Simulation summary

PBEsol run on Lu2OSeF2 (R-3m) (remark: without LO-TO splitting) finished: top zone-centre optical mode = 530 1/cm
EAM (force field) run on Ni5Al3 (Cmmm), +3% biaxial strain in the (010) plane (remark: without LO-TO splitting) finished: top zone-centre optical mode = 382 1/cm